When Ti(OiPr)4 adsorbed on bare Pt(111) (coverage 0.60 per nm², intact) is calculated with r²SCAN+rVV10 (remark: the program warned about an electronic state), the shortest bond from adsorbate Ti to surface Pt is 2.78 Å, the shortest bond from adsorbate O to surface Pt is 2.08 Å, the largest change in Ti-O bond length on adsorption is 0.226 Å, the largest change in C-O bond length on adsorption is 0.041 Å and the largest change in C-H bond length on adsorption is 0.010 Å.